Calculated properties

formula & case & functional & remark & result \\
\hline
P on Si's site with added H near the interface of SiO2 on Si0.75Ge0.25(001) strained to Si & 3.5 Å into the Si0.75Ge0.25 from interface 1 & TASK & one site in one model; a metastable level in HSE06; the passivant doesn't stay bonded at the defect; the same calculation in HSE06 missed its lab check & trap energy E$_{T}$ − E$_{V}$ for the +2/+1 transition, with respect to the Si$_{0.75}$Ge$_{0.25}$ valence band 0.06 eV \\
Pt_Si near the interface of HfO$_{2}$/SiO$_{2}$ on Si$_{0.75}$Ge$_{0.25}$(001) strained to Si & 3.1 Å into the Si0.75Ge0.25 from interface 1, the upper (001) face of Si0.75Ge0.25 against SiO2 & HISS & one site in one model & trap energy E$_{T}$ − E$_{V}$ for the 0/-1 transition, with respect to the Si$_{0.75}$Ge$_{0.25}$ valence band 0.69 eV \\
Cu on Si's site near the interface of pseudomorphic Si0.75Ge0.25 on Si(001) & 2.0 Å into the Si from interface 1, at a site bonded to 4 Si & HSE & one site in one model; one charge is only metastable & trap energy E$_{T}$ − E$_{V}$ for the +1/0 transition, with respect to the Si$_{0.75}$Ge$_{0.25}$ valence band -0.10 eV; E$_{c}$ − E(+1/0), Si$_{0.75}$Ge$_{0.25}$ 1.01 eV; thermodynamic transition level ε(+1/0) relative to the Si valence band maximum 0.17 eV; energy from the +1/0 defect level up to the conduction band minimum of silicon 0.96 eV; trap energy E$_{T}$ − E$_{V}$ for the -2/-3 transition, with respect to the Si$_{0.75}$Ge$_{0.25}$ valence band 1.08 eV; E$_{c}$ − E(-2/-3), Si$_{0.75}$Ge$_{0.25}$ -0.17 eV \\